DFT results

| crystal | method | remark | formation energy at q = 0 under molybdenum-rich conditions with face-centered cubic lead as the Pb source [eV] | formation energy at q = 0 under sulfur-rich conditions with face-centered cubic lead as the Pb source [eV] |
|---|---|---|---|---|
| Pb_Mo defect in a free-standing 2H-MoS2 monolayer | HSE06 hybrid DFT | the same atoms are lower as another defect; a lower bound, as the guest's own compounds aren't counted; not checked against measurements | 7.33 | 4.41 |